{"compound": "tetragonal ordered MgSe₀.₅Te₀.₅", "space_group": "I4̄2d, no. 122", "method": "hybrid DFT (HSE06)", "volume per atom [Å3/atom]": 29.8}